TiVGe₂Si₂ (C2, No. 5), at the lattice parameters of TiTaGe₂Si₂ / DFT-PBEsol / mean nearest-neighbour distance: 2.579 Å / average nearest-neighbor distance at the 14-coordinate V site: 2.878 Å
MgSn₅O₆ (P4mm, No. 99) / HSE03 / calculated lowest direct band-gap energy E_dir: 1.973 eV
Ga₈N₅P₃ (P3m1, No. 156) / DFT-PBE / E_form: -0.2 eV atom⁻¹
MnSiO₄ (P2₁3, No. 198) / DFT-r2SCAN / net spin moment: 0.5 μB/atom
Ta₂MoCo₉ (R3m, No. 160) / EAM (force field) / isotropic shear modulus μ (Hill approximation): 55.46 GPa / isotropic Young's modulus in the Voigt–Reuss–Hill (VRH) scheme: 152.0 GPa / C11: 277.4 GPa / C12: 191.3 GPa / C13: 125.5 GPa / C33: 316.2 GPa
tantalum(V) oxide (Pmmn, No. 59), (100) in-plane biaxial strain of -1% / r2SCAN+D3(BJ) (remark: doubtful: the cell's symmetry or starting geometry may have kept it from a lower structure) / me*: 0.44 m₀
Sn3SiO8 (R-3) / DFT-HSE06 / calculated lowest direct band-gap energy E_dir: 3.036 eV
HfZr₂TiO₈ (C222, No. 21), (001) in-plane biaxial strain of -3% / DFT-PBEsol / calculated band gap: 2.9 eV
lead metastannate (Pm3̄m, No. 221), at the lattice parameters of PbTiO₃ / PET-OMat-S (machine-learned potential) / isotropic shear modulus μ (Hill approximation): 108.3 GPa / isotropic Young's modulus in the Voigt–Reuss–Hill (VRH) scheme: 283.1 GPa / C11: 430.2 GPa / C12: 151.6 GPa / C44: 91.48 GPa
brucite-type CdH₂O₂ / rev-vdW-DF2 / me*: 0.31 m₀
tellurium (P3₂21, No. 154), pressure: 4 GPa / PET-OMAD-S (machine-learned potential) (remark: doubtful) / H − H(Pm3̄m): -1.29 meV per atom
AlB₂As₃ (P3m1, No. 156), (0001) in-plane biaxial strain of +1.6% / rVV10 / volume: 18 Å^3/atom